formula  symmetry  case  method  density of states within about 0.2 eV of the Fermi energy [states/eV per atom]
hexagonal Mg-La-Ir-Au compound Mg3La3Ir2Au  P-62m  (10-10) surface plane, 6.5 Å slab  HSE06  0.561